Calculated properties

formula & symmetry & system & method & remark & result \\
\hline
surface-fluorinated rutile-type SnO2(110) with an areal F density of 9.3 nm⁻² & - & reaction Sn* + 4 F* + 3 NH3(g) → Sn vacancy + SnF(NH2)3(g) + 3 HF(g) at a top Sn atom (originally bonded to 5 O and 1 F), 1.29 nm² supercell & ωB97M-V//r2SCAN+rVV10 & r2SCAN+rVV10 missed its lab check on which materials etch; sensitive to the slab's thickness & energy of the overall reaction per atom removed 7.26 eV \\
monoclinic ZrO2 & P21/c & Pd on the Zr site, spin state with total moment 0 μB for defect charge 0 and 1 μB for defect charge -1 & HISS & such values missed their lab check & Franck–Condon shift dFC in charge state 0, from the geometry of charge state -1 1.33 eV; mean number of phonons emitted (Huang–Rhys factor) on relaxing in charge state 0 from the charge -1 geometry 24; ħΩ (charge 0, 0/-1 configuration coordinate) 51 meV; Franck–Condon shift dFC in charge state -1, from the geometry of charge state 0 1.40 eV; mean number of phonons emitted (Huang–Rhys factor) on relaxing in charge state -1 from the charge 0 geometry 28; ħΩ (charge -1, 0/-1 configuration coordinate) 46 meV \\
Si(100)-(2×1):F with F–Si–Si–F dimers & - & Cl atom (bonded to Zr; one of 4 alike) of intact adsorbed ZrCl4, θ = 0.85 nm⁻² & r2SCAN ΔSCF on r2SCAN+rVV10 geometries & its lab check passed, but had no case like this; at best metastable, as a reacted form is lower & EB(Cl 2p3/2) (adsorbate-free surface E_vac = 0, calibrated to one experimental line) 204.86 eV \\
the gas-phase ligand exchange TiH3Cl + BH3 → TiH4 + BH2Cl & - & - & PBE0-D3(BJ)//ωB97X-D3(BJ) & not checked against measurements & enthalpy of reaction at 298 K 113.5 kJ/mol \\
selenium vacancy close to the a-Al2O3/ML-WSe2 interface & - & depth 1.6 Å in the WSe2 monolayer from interface 1, 3 W neighbours & TASK & one site in one model; includes a wider rearrangement of the stack; the same calculation in HSE06 missed its lab check & disproportionation energy U_eff for 2 D^q → D^(q+1) + D^(q−1), q = -1 0.65 eV \\
amorphous In-Ga oxide (In:Ga = 1:2) & - & Ga atom (with a share of the trapped electrons; neighbours O at 1.78, 1.93 and 1.94 Å; nearest metal Ga at 2.39 Å; 2.5 Å from the defect) at an O vacancy holding one H (charge -1; as H on metal; the missing O was bonded to 3 Ga; nearest metals Ga at 1.9 Å, Ga at 2.2 Å, Ga at 2.5 Å, Ga at 2.5 Å and Ga at 2.9 Å) & HSE06 on r2SCAN geometries & such values missed their lab check; a learned potential made the glass; metals trap two of the electrons, and in HSE06 such forms are almost never as stable as charge +1; includes a lasting rearrangement of the glass & nuclear quadrupole coupling constant C_Q of ⁷¹Ga -29.2 MHz; η (EFG) 0.09 \\
cubic diamond (C) & - & Be-vacancy complex (V_{C}–Be_{C}), charge +1, spin 1/2, about Cs symmetry, nucleus: C with 4 C at 1.52 to 1.56 Å, 3.99 Å from the atom with the most spin, mean of 4 alike & PBEsol on HSE06 geometries & may not be the lowest state of this charge & A_iso(¹³C) 10.5 MHz; dipolar part of the ¹³C hyperfine interaction, (A∥ − A_iso)/2 2.05 MHz; Voronoi atomic spin population ρ 0.017 electrons \\
bare Ti(0001) & - & C atom (in C5H7O; bonded to 2 C and O, and to 2 Ti of the surface) of reacted acetylacetone (enol) (split into C5H7O (on Ti), O (on Ti) and H (on Ti)), coverage 0.84 per nm² & RPBE ΔSCF on r2SCAN+rVV10 geometries & its lab check passed, but had no case like this; other products may be lower & C 1s binding energy (referenced to the Fermi level, calibrated to one measured line) 285.46 eV \\